{"formula": "low-density a-InGaZnO4 (5.53 g/cm³) with interstitial H", "case": "N = 168 atoms, sample 7", "xc": "DD-PBE0", "remark": "a learned potential made the glass; not checked against measurements", "depth of the (+1/-1) level below the conduction band edge with each charge state at its most stable site and only the hydride counted at -1 [eV]": -0.09, "EC − ε(+1/-1) with each charge state at its lowest-energy site [eV]": 0.18}